Computed values

## a shorted capacitor of polar (Pca21) Hf0.5Zr0.5O2 (001) between Mo(110) electrodes, 8 cation planes thick, ordered alloy, bcc Mo strained to fit the film, abrupt single-domain model, polarization counted from cubic fluorite, with Ti in place of all the outermost cations at its top interface, polarized away from the top interface
r2SCAN+rVV10 results
remark: not checked against measurements
change in electron barrier height at the top interface relative to the stoichiometric interface: -0.35 eV

## W/o-Hf0.5Zr0.5O2/W stack in short circuit ((001)-oriented Pca2_1 film, (110)-oriented metal), 8 cation planes thick, ordered alloy, bcc W strained to fit the film, abrupt single-domain model, polarization counted from cubic fluorite, with 1/2 O removed for each outermost cation at its top interface, polarized away from the top interface
PBEsol on r2SCAN+rVV10 geometries results
remark: not checked against measurements
change in electron barrier height at the top interface relative to the stoichiometric interface: 0.00 eV

## shorted FeCAP made of (001)-oriented Pca21 Hf0.5Zr0.5O2 and (111)-oriented, titanium-terminated TiN electrodes, thickness 8 cation planes, ordered alloy, NaCl-type TiN strained to the film, abrupt single-domain model, cubic fluorite as the polarization reference, top interface with 1/2 additional N per outermost cation, polarization down (away from the top)
LDA on r2SCAN+rVV10 geometries results
remark: not checked against measurements; the film became distorted at an interface; the reference film became distorted at an interface
change in electron barrier height at the top interface relative to the stoichiometric interface: 0.28 eV

## a shorted capacitor of tetragonal (P4mm) BaTiO3 (001) between RuO2-ended SrRuO3(001) electrodes, 17 cation planes thick, ending in BaO, cubic perovskite SrRuO3 strained to fit the film, abrupt single-domain model, with Sr in place of all the outermost cations at its top interface, polarized away from the top interface
LDA on r2SCAN+rVV10 geometries results
remark: not checked against measurements; sensitive to spin; a band edge may be pinned at the Fermi level; sensitive to spin in the reference capacitor
change in electron barrier height at the top interface relative to the stoichiometric interface: 0.06 eV

## a shorted capacitor of tetragonal (P4mm) PbTiO3 (001) between Pt(001) electrodes, 17 cation planes thick, ending in PbO, fcc Pt strained to fit the film, abrupt single-domain model, with La in place of all the outermost cations at its top interface, polarized toward the top interface
LDA on r2SCAN+rVV10 geometries results
remark: not checked against measurements; carriers spilled into the film in r2SCAN+rVV10, so barriers and fields reflect a pinned band edge, not the interface
change in electron barrier height at the top interface relative to the stoichiometric interface: -1.07 eV

## a shorted capacitor of polar (Pca21) Hf0.5Zr0.5O2 (111) between Ru(0001) electrodes, 6 cation planes thick, ordered alloy, hcp Ru strained to fit the film, abrupt single-domain model, polarization counted from cubic fluorite, with 1/2 O removed and 1/2 N added for each outermost cation at its top interface, polarized toward the top interface
RPBE on r2SCAN+rVV10 geometries results
remark: not checked against measurements
change in electron barrier height at the top interface relative to the stoichiometric interface: -0.35 eV

## wurtzite Al0.67Sc0.33N(0001) film sandwiched between two Al(111) electrodes under short-circuit boundary conditions, 8 cation planes thick, ordered alloy with zigzag chains of the rarer cation, fcc Al strained to fit the film, abrupt single-domain model, with 1/3 N removed and 1/3 O added for each outermost cation at its top interface, polarized toward the top interface
PBEsol on r2SCAN+rVV10 geometries results
remark: not checked against measurements; an electrode reconstructed; a band edge may be pinned at the Fermi level; an electrode reconstructed in the reference capacitor
change in electron barrier height at the top interface relative to the stoichiometric interface: -0.63 eV

## a shorted capacitor of wurtzite Al0.67Sc0.33N (0001) between Pt(111) electrodes, 8 cation planes thick, ordered alloy with zigzag chains of the rarer cation, fcc Pt strained to fit the film, abrupt single-domain model, with Al in place of all the outermost cations at its top interface, polarized toward the top interface
TASK on r2SCAN+rVV10 geometries results
remark: not checked against measurements
change in electron barrier height at the top interface relative to the stoichiometric interface: -0.32 eV